Calculated properties

the reaction SiHBr3* → SiBr3* + H* on Si-terminated HfSi(210) (axes b < c < a) by rev-vdW-DF2 (remark: this method missed its lab check; it probably has a faster way to split) → activation barrier from the adsorbed reactant 0.00 eV, energy of the transition state relative to the gas-phase reactant -2.06 eV
the gas-phase protolysis MoCp2Cl2 + CH3OH → Mo(CH3O)CpCl2 + CpH by PBE0-D3(BJ)//ωB97X-D3(BJ) (remark: the same calculation in ωB97M-V missed its lab check on activation energies) → activation enthalpy at 298 K (from separated reactants, triplet path) 86.2 kJ/mol
zinc-blende AsGa, selenium–vacancy complex (Se_As–V_Ga), charge -1, spin 1/2, about Cs symmetry, nucleus: As with 3 Ga at 2.43 to 2.47 Å, with the most spin, mean of 2 alike by HSE06 (remark: probably depends on the cell's size; the isotropic part lacks core polarization; in a test radical the isotropic part was over 25% off the all-electron value) → principal ⁷⁵As hyperfine value (smallest in size) 297 MHz, principal ⁷⁵As hyperfine value (middle in size) 301 MHz, principal ⁷⁵As hyperfine value (largest in size) 570 MHz
TiO2:Al (rutile, 2 Al_Ti + 1 V_O in 8 f.u.), lowest arrangement found, (101) film strained 50% of the way to the lattice of MoO2, space group P1 by r²SCAN+rVV10 (remark: not checked against measurements; the film keeps a shear from its dopants' order) → strain imposed on the film's plane through the basal lattice constant (positive if tensile) 3.47 %, strain imposed on the film's plane through lattice constant c (positive if tensile) -2.93 %
the reaction SiH3CH3* → CH3* + SiH3* on Si-terminated TaSi2(10-12) precovered with 3.9 N(CH3)2 per nm², 1.53 nm² cell by harmonic transition-state theory on rev-vdW-DF2 (remark: this method missed its lab check on clean surfaces' barriers; the surface itself rearranges; the layer rearranges into a higher form than its reference, and a lower one may exist; only an estimate, as no saddle converged) → log10 of the backward rate constant in s⁻¹ (300 °C, per site at unit coverages) -7.0
GaN(0001) with OH on 75% and H2O on 25% of the top-layer Ga atoms, reaction O-H* + ZnEt2 → O-ZnEt* + C2H6 (first ligand exchange), 1.05 nm² surface cell by rev-vdW-DF2//r²SCAN+rVV10 (remark: not checked against measurements; other bonds change too; the polar slab has an unscreened field) → reaction energy (from the separated reactants to the separated products) -2.07 eV, reaction energy (from the separated reactants to the adsorbed products, before desorption) -2.28 eV, desorption energy of the gaseous product 0.21 eV
monoclinic O2Zr, calcium–niobium complex (Ca_Zr–Nb_Zr), most stable configuration of each charge state by DD-r²SCAN (remark: its two charges lie on unlike sites or axes; not checked against measurements) → transition level above valence band (-1/-2) 4.60 eV, pressure coefficient of the transition level's height above the valence band (-1/-2) 18 meV/GPa, pressure coefficient of the transition level's depth below the conduction band (-1/-2) -16 meV/GPa
AlI3(ads) → AlI2(ads) + I(ads) on Al3Ta(110) (Al termination, Ta precoverage 17.9 nm⁻²), surface cell area 1.4 nm² by harmonic transition-state theory on optB88-vdW//rev-vdW-DF2 (remark: the same calculation in rev-vdW-DF2 missed its lab check on clean surfaces' barriers; an adsorbed state may be short-lived; it may split as it lands; may be too fast, as any rise to the separated fragments isn't counted; further bonds break past the saddle) → log10 of the forward rate constant in s⁻¹ (200 °C) 12.0, log10 of the forward rate constant in s⁻¹ (300 °C) 12.0, log10 of the forward rate constant in s⁻¹ (400 °C) 12.1